Simulation summary

HSE06 (partly with r2SCAN force constants) + T-matrix and Boltzmann transport gives Au on C's site in 4H-SiC [P63mc] (4H polytype, hexagonal (h) C site, charge +3, no free-carrier scattering, 1e20 defects/cm³) (remark: the same calculation in r2SCAN missed its lab check on dopants that give free carriers; the defect's scattering is probably a little low; from a small supercell, whose images affect the defect strongly) a lattice thermal conductivity perpendicular to the c axis at room temperature of 137 W/(m K) and a lattice thermal conductivity along the c axis at room temperature of 126 W/(m K).